First-principles data

In$_{0.5625}$Al$_{0.4375}$As$_{0.9375}$P$_{0.0625}$/ZnSTe (Te fraction 0.625) heterostructure on a (110) InP substrate; HSE06 with spin–orbit coupling; valence band offset of In$_{0.5625}$Al$_{0.4375}$As$_{0.9375}$P$_{0.0625}$ with respect to ZnS$_{0.375}$Te$_{0.625}$ 0.123 eV; calculated band gap E$_{g}$ of In$_{0.5625}$Al$_{0.4375}$As$_{0.9375}$P$_{0.0625}$ 1.34 eV; calculated band gap E$_{g}$ of ZnS$_{0.375}$Te$_{0.625}$ 1.79 eV
NaTa$_{0.25}$Nb$_{0.75}$O$_{3}$/SrTi$_{0.75}$Ge$_{0.25}$O$_{3}$ heterostructure on a (001) NaTa$_{0.25}$Nb$_{0.75}$O$_{3}$ substrate; a dielectric-dependent hybrid with spin–orbit coupling; valence band offset of NaTa$_{0.25}$Nb$_{0.75}$O$_{3}$ with respect to SrTi$_{0.75}$Ge$_{0.25}$O$_{3}$ -0.397 eV; calculated band gap E$_{g}$ of NaTa$_{0.25}$Nb$_{0.75}$O$_{3}$ 3.69 eV; calculated band gap E$_{g}$ of SrTi$_{0.75}$Ge$_{0.25}$O$_{3}$ 3.63 eV
β-Al0.5In0.5GaO3/β-Al0.25Ga1.75O3 on β-Al0.25Ga1.75O3(010); a dielectric-dependent hybrid with spin–orbit coupling (remark: this method failed a lab check: barrier for holes); valence band offset of β-Al$_{0.5}$In$_{0.5}$GaO$_{3}$ with respect to β-Al$_{0.25}$Ga$_{1.75}$O$_{3}$ 0.227 eV
KTa$_{0.75}$Nb$_{0.25}$O$_{3}$/KTaO$_{3}$ heterostructure on a (001) GdScO$_{3}$ substrate; a dielectric-dependent hybrid with spin–orbit coupling; valence band offset of KTa$_{0.75}$Nb$_{0.25}$O$_{3}$ with respect to KTaO$_{3}$ 0.0492 eV; calculated band gap E$_{g}$ of KTa$_{0.75}$Nb$_{0.25}$O$_{3}$ 3.49 eV; calculated band gap E$_{g}$ of KTaO$_{3}$ 3.80 eV
MgZnO (Mg fraction 0.1875)/MgZnO (Mg fraction 0.125) heterostructure on a (0001) ZnO substrate; HSE06 with spin–orbit coupling (remark: this method failed a lab check: barrier for holes); valence band offset of Mg$_{0.1875}$Zn$_{0.8125}$O with respect to Mg$_{0.125}$Zn$_{0.875}$O -0.0291 eV
Hg$_{0.0625}$Cd$_{0.9375}$S$_{0.3125}$Se$_{0.5}$Te$_{0.1875}$/InAlAs (In fraction 0.8125) heterostructure on a (110) MgS$_{0.5}$Te$_{0.5}$ substrate; HSE06 with spin–orbit coupling; valence band offset of Hg$_{0.0625}$Cd$_{0.9375}$S$_{0.3125}$Se$_{0.5}$Te$_{0.1875}$ with respect to In$_{0.8125}$Al$_{0.1875}$As -0.509 eV; calculated band gap E$_{g}$ of Hg$_{0.0625}$Cd$_{0.9375}$S$_{0.3125}$Se$_{0.5}$Te$_{0.1875}$ 1.22 eV; calculated band gap E$_{g}$ of In$_{0.8125}$Al$_{0.1875}$As 0.625 eV
MgZnO (Mg fraction 0.125)/Mg$_{0.25}$Cd$_{0.25}$Zn$_{0.5}$O heterostructure on a (10$\bar{1}$0) Mg$_{0.125}$Zn$_{0.875}$O substrate; HSE06 with spin–orbit coupling (remark: this method failed a lab check: barrier for holes); valence band offset of Mg$_{0.125}$Zn$_{0.875}$O with respect to Mg$_{0.25}$Cd$_{0.25}$Zn$_{0.5}$O 0.131 eV
β-Al$_{0.75}$In$_{0.25}$GaO$_{3}$/β-AlIn$_{0.5}$Ga$_{0.5}$O$_{3}$ heterostructure on a (010) β-AlIn$_{0.5}$Ga$_{0.5}$O$_{3}$ substrate; a dielectric-dependent hybrid with spin–orbit coupling (remark: this method failed a lab check: barrier for holes); valence band offset of β-Al$_{0.75}$In$_{0.25}$GaO$_{3}$ with respect to β-AlIn$_{0.5}$Ga$_{0.5}$O$_{3}$ 0.109 eV
AlN/GaN heterostructure on a (10$\bar{1}$0) Al$_{0.35}$Ga$_{0.65}$N substrate; HSE06 with spin–orbit coupling (remark: this method failed a lab check: barrier for holes); valence band offset of AlN with respect to GaN -0.845 eV [experiment: the interface of AlN with GaN (wurtzite): valence band offset 0.7 eV (GaN's edge is the higher, film, after rough correction for strain-induced piezoelectric fields, XPS)]
CaSn0.75Ge0.25O3/Ca0.5Pb0.5Sn0.75Ge0.25O3 on SrTiO3(001); a dielectric-dependent hybrid with spin–orbit coupling; valence band offset of CaSn$_{0.75}$Ge$_{0.25}$O$_{3}$ with respect to Ca$_{0.5}$Pb$_{0.5}$Sn$_{0.75}$Ge$_{0.25}$O$_{3}$ -1.35 eV; calculated band gap E$_{g}$ of CaSn$_{0.75}$Ge$_{0.25}$O$_{3}$ 4.74 eV; calculated band gap E$_{g}$ of Ca$_{0.5}$Pb$_{0.5}$Sn$_{0.75}$Ge$_{0.25}$O$_{3}$ 3.09 eV
β-Al$_{0.75}$In$_{0.25}$GaO$_{3}$/β-Al$_{0.5}$In$_{0.5}$GaO$_{3}$ heterostructure on a (010) β-Al$_{0.5}$In$_{0.5}$GaO$_{3}$ substrate; a dielectric-dependent hybrid with spin–orbit coupling (remark: this method failed a lab check: barrier for holes); valence band offset of β-Al$_{0.75}$In$_{0.25}$GaO$_{3}$ with respect to β-Al$_{0.5}$In$_{0.5}$GaO$_{3}$ -0.147 eV
β-(In$_{0.125}$Ga$_{0.875}$)$_{2}$O$_{3}$/β-Al$_{0.75}$In$_{0.25}$GaO$_{3}$ heterostructure on a (001) β-Ga$_{2}$O$_{3}$ substrate; a dielectric-dependent hybrid with spin–orbit coupling (remark: this method failed a lab check: barrier for holes); valence band offset of β-(In0.125Ga0.875)2O3 with respect to β-Al0.75In0.25GaO3 0.0362 eV
BaHf0.75Ti0.25O3/YInO3 on PbZr0.5Hf0.5O3(001); a dielectric-dependent hybrid with spin–orbit coupling; valence band offset of BaHf$_{0.75}$Ti$_{0.25}$O$_{3}$ with respect to YInO$_{3}$ -0.142 eV; calculated band gap E$_{g}$ of BaHf$_{0.75}$Ti$_{0.25}$O$_{3}$ 4.43 eV; calculated band gap E$_{g}$ of YInO$_{3}$ 4.59 eV
Ge/AlGaAs (Al fraction 0.8125) heterostructure on a (110) Ge substrate; HSE06 with spin–orbit coupling; valence band offset of Ge with respect to Al$_{0.8125}$Ga$_{0.1875}$As 1.13 eV; calculated band gap E$_{g}$ of Ge 0.716 eV; calculated band gap E$_{g}$ of Al$_{0.8125}$Ga$_{0.1875}$As 1.96 eV
InAsSb (Sb fraction 0.6875)/InAsSb (Sb fraction 0.5625) heterostructure on a (001) InAs$_{0.3125}$Sb$_{0.6875}$ substrate; HSE06 with spin–orbit coupling (remark: a layer has next to no gap); valence band offset of InAs$_{0.3125}$Sb$_{0.6875}$ with respect to InAs$_{0.4375}$Sb$_{0.5625}$ 0.0479 eV; calculated band gap E$_{g}$ of InAs$_{0.4375}$Sb$_{0.5625}$ -0.0528 eV
La$_{0.5}$Bi$_{0.5}$ScO$_{3}$/PbZr$_{0.75}$Ti$_{0.25}$O$_{3}$ heterostructure on a (001) CaZrO$_{3}$ substrate; a dielectric-dependent hybrid with spin–orbit coupling; valence band offset of La$_{0.5}$Bi$_{0.5}$ScO$_{3}$ with respect to PbZr$_{0.75}$Ti$_{0.25}$O$_{3}$ 0.0502 eV; calculated band gap E$_{g}$ of La$_{0.5}$Bi$_{0.5}$ScO$_{3}$ 3.83 eV; calculated band gap E$_{g}$ of PbZr$_{0.75}$Ti$_{0.25}$O$_{3}$ 2.98 eV
AlGaN (Al fraction 0.5)/GaN heterostructure on a (0001) GaN substrate; HSE06 with spin–orbit coupling (remark: this method failed a lab check: barrier for holes); valence band offset of Al$_{0.5}$Ga$_{0.5}$N with respect to GaN -0.331 eV
β-AlGaO$_{3}$/β-Al$_{1.25}$In$_{0.25}$Ga$_{0.5}$O$_{3}$ heterostructure on a (010) β-Ga$_{2}$O$_{3}$ substrate; a dielectric-dependent hybrid with spin–orbit coupling (remark: this method failed a lab check: barrier for holes); valence band offset of β-AlGaO$_{3}$ with respect to β-Al$_{1.25}$In$_{0.25}$Ga$_{0.5}$O$_{3}$ 0.118 eV
NaTa$_{0.75}$Sb$_{0.25}$O$_{3}$/LaAlO$_{3}$ heterostructure on a (001) NdGaO$_{3}$ substrate; a dielectric-dependent hybrid with spin–orbit coupling; valence band offset of NaTa$_{0.75}$Sb$_{0.25}$O$_{3}$ with respect to LaAlO$_{3}$ -0.442 eV; calculated band gap E$_{g}$ of NaTa$_{0.75}$Sb$_{0.25}$O$_{3}$ 4.89 eV; calculated band gap E$_{g}$ of LaAlO$_{3}$ 5.44 eV
Al0.75Ga0.25As0.1875P0.5625Sb0.25/Ge on Cd0.625Mg0.375S(110); HSE06 with spin–orbit coupling; valence band offset of Al$_{0.75}$Ga$_{0.25}$As$_{0.1875}$P$_{0.5625}$Sb$_{0.25}$ with respect to Ge -0.901 eV; calculated band gap E$_{g}$ of Al$_{0.75}$Ga$_{0.25}$As$_{0.1875}$P$_{0.5625}$Sb$_{0.25}$ 1.50 eV; calculated band gap E$_{g}$ of Ge 0.239 eV
KNbO3/LaScO3 on PbTiO3(001); a dielectric-dependent hybrid with spin–orbit coupling; valence band offset of KNbO$_{3}$ with respect to LaScO$_{3}$ -0.0772 eV; calculated band gap E$_{g}$ of KNbO$_{3}$ 2.96 eV; calculated band gap E$_{g}$ of LaScO$_{3}$ 6.21 eV
Ba0.5Ca0.5Hf0.25Sn0.75O3/KTa0.5Nb0.5O3 on Ba0.5Pb0.5TiO3(001); a dielectric-dependent hybrid with spin–orbit coupling; valence band offset of Ba$_{0.5}$Ca$_{0.5}$Hf$_{0.25}$Sn$_{0.75}$O$_{3}$ with respect to KTa$_{0.5}$Nb$_{0.5}$O$_{3}$ -0.480 eV; calculated band gap E$_{g}$ of Ba$_{0.5}$Ca$_{0.5}$Hf$_{0.25}$Sn$_{0.75}$O$_{3}$ 5.34 eV; calculated band gap E$_{g}$ of KTa$_{0.5}$Nb$_{0.5}$O$_{3}$ 3.32 eV
GaN/In0.125Al0.75Ga0.125N on GaN(10−10); HSE06 with spin–orbit coupling (remark: this method failed a lab check: barrier for holes); valence band offset of GaN with respect to In$_{0.125}$Al$_{0.75}$Ga$_{0.125}$N 0.357 eV
SrZrO$_{3}$/PbHfO$_{3}$ heterostructure on a (001) NdScO$_{3}$ substrate; a dielectric-dependent hybrid with spin–orbit coupling; valence band offset of SrZrO$_{3}$ with respect to PbHfO$_{3}$ -1.24 eV; calculated band gap E$_{g}$ of SrZrO$_{3}$ 5.88 eV; calculated band gap E$_{g}$ of PbHfO$_{3}$ 3.10 eV